Calculated properties

According to DFT-PBEsol, Ag replacing Ti (Ag(Ti)) in TiO2-II (25% Ag-doped) (remark: doubtful: the moment doesn't fit the electron count, so bands are partly filled on this k-mesh) has a total spin moment m_s of the cell of 0.693 μ_B and a highest spin magnetic moment among all atomic sites of 0.219 μ_B.
According to DFT-PBEsol, the (100) surface of WFePt2 (I4/mmm) (5.7 Å film) has a nearest-neighbor distance averaged over all atoms of 2.632 angstrom, a film thickness measured between the outermost atomic centers of 3.745 angstrom and a shortest interatomic distance of 2.610 angstrom.
At the DFT (LDA) level, a (100)-oriented In1 Li1 S2 surface (Pna21) (film thickness 13.8 Å) (remark: doubtful: it includes the strain energy of another functional's geometry) shows a surface energy per unit area of 0.61 J m-2.
Measurements on undoped ZnTiO3 (R-3) find a band gap of 3.06 eV. According to HSEsol, Ca replacing Ti (Ca(Ti)) in LN-type ZnTiO3 (substituted fraction x = 1/8) has a computed largest spacing between adjacent energy levels near the Fermi level of 3.619 eV, a computed energy gap between occupied and unoccupied states of 0.485 eV, a total spin moment m_s of the cell of 2 μ_B and a highest spin magnetic moment among all atomic sites of 0.281 μ_B.
According to WC, the (110) surface of AuSn (P4/mmm) (19.5 Å film) (remark: doubtful: it includes the strain energy of another functional's geometry) has a surface energy per unit area of 0.54 J m-2.
At the HISS+SOC level, a (101)-oriented Ga2 Hg1 Po4 surface (I-42m) (film thickness 5.5 Å) shows a computed electronic band gap of 1.35 eV.
According to rev-vdW-DF2, Hf1 Pt1 S6 Ta1 (Cm) (remark: doubtful: it relaxed to a cell whose proportions differ from the given one's by over 8%) has a density of electronic states g(E) within roughly 0.4 eV on either side of the Fermi level of 0.416 states/eV per atom.
At the B3LYP level, Na replacing Li (Na(Li)) (9-fold site) in Li1 P1 (P21/c) (substituted fraction x = 1/32) shows a computed largest spacing between adjacent energy levels near the Fermi level of 2.045 eV and a computed energy gap between occupied and unoccupied states of 2.045 eV.